First-principles data

compound; symmetry; functional; area-normalized exfoliation energy [meV/Å^2]; exfoliation energy [meV per atom]; monolayer DOS at EF [per eV per atom]; monolayer work function [eV]; layer thickness z_max − z_min from atomic coordinates [Å]
TaSiTe; P4/nmm; r²SCAN+rVV10; 27.4; 56; 0.39; 4.34; 6.82